Calculated properties

SbO2 (Pnna) by r²SCAN => ρ 6.46 g cm⁻³ [experiment: SbO2 (cervantite, Pna21): density 6.5 g/cm³ (typical value for natural mineral)]
TaFeCaO$_5$ (C2/c) by r2SCAN+U (remark: elastically unstable) => ρ 5.60 g cm⁻³
Cs$_3$SrCu$_2$S$_7$C$_7$N$_7$ (I$\bar{4}$2m) by r²SCAN => ρ 2.89 g cm⁻³ [experiment: Cs3SrCu2S7C7N7 (tetragonal): density 2.882 g/cm³ (single crystal)]
In24Sn5 (I-43m) by r²SCAN => ρ 7.12 g cm⁻³
Sr2CaSi6 (P6/mmm) by r²SCAN (remark: elastically unstable) => ρ 3.23 g cm⁻³
MnNiRhSn (F-43m) by r²SCAN => ρ 9.50 g cm⁻³
Al$_2$Ni$_2$Sc (P4/nmm) by r²SCAN (remark: elastically unstable) => ρ 4.79 g cm⁻³
Sr2CaPd4Sn3 (P-4m2) by r²SCAN => ρ 6.88 g cm⁻³
Ru$_3$YBa$_4$O$_{12}$ (Cm) by r²SCAN => ρ 6.47 g cm⁻³
Sn$_4$AuAg$_3$La$_2$ (P$\bar{4}$m2) by r²SCAN => ρ 8.60 g cm⁻³
Mo$_8$Sr$_7$BaO$_{24}$ (P2) by r2SCAN+U => ρ 6.10 g cm⁻³
Ga2HfF6 (P-3m1) by r2SCAN+rVV10 => ρ 4.39 g cm⁻³
VTaSr$_4$O$_8$ (Cmmm) by r2SCAN+U => ρ 5.98 g cm⁻³
W$_2$BiAgO$_8$ (C2/m) by r²SCAN => ρ 8.39 g cm⁻³
NbNi$_4$Cu$_3$O$_{12}$ (Cm) by r2SCAN+U => ρ 6.32 g cm⁻³
LaSc2Al (P4/mmm) by r²SCAN => ρ 4.26 g cm⁻³
V4InAl (P4/mmm) by r²SCAN => ρ 6.27 g cm⁻³
Au3Zn2In2 (C2/m) by r²SCAN (remark: elastically unstable) => ρ 11.8 g cm⁻³
hexagonal BiK$_3$ (P6$_3$cm) by r2SCAN+rVV10 => ρ 3.08 g cm⁻³ [experiment: BiK3 (hexagonal, P63/mmc): density 2.98 g/cm³ (calculated density)]
Sn$_2$VTa$_5$ (P$\bar{4}$m2) by r²SCAN => ρ 13.7 g cm⁻³
AlCu$_2$Sr$_2$ (R$\bar{3}$m) by r2SCAN+rVV10 (remark: elastically unstable) => ρ 3.81 g cm⁻³
Rh$_3$TaTi$_4$ (P4/mmm) by r²SCAN (remark: elastically unstable) => ρ 9.20 g cm⁻³
WO3 (P-421m) by r²SCAN => ρ 6.90 g cm⁻³ [experiment: WO3 (P21/c): density 7.29 g/cm³ (298 K)]
CoTi$_4$Si (P4/mcc) by r²SCAN => ρ 5.10 g cm⁻³
PbCsPSe$_4$ (Pnma) by r2SCAN+rVV10 (remark: elastically unstable) => ρ 5.24 g cm⁻³ [experiment: density 5.226 g/cm³ (orthorhombic, calculated from the cell, X-ray)]
AlZnCu$_2$La (I$\bar{4}$m2) by r²SCAN (remark: elastically unstable) => ρ 6.47 g cm⁻³
NH4WCl6 (C2/c) by r2SCAN+U+rVV10 => ρ 3.29 g cm⁻³
La3SbS6 (Cmc21) by r2SCAN+rVV10 => ρ 4.48 g cm⁻³
Co$_4$Y$_8$Ba$_5$O$_{21}$ (I4/m) by r2SCAN+U => ρ 6.06 g cm⁻³
GaCuBaF$_6$ (C2) by r²SCAN => ρ 4.53 g cm⁻³
RuO$_2$F$_2$ (P4$_1$2$_1$2) by r²SCAN (remark: elastically unstable) => ρ 4.78 g cm⁻³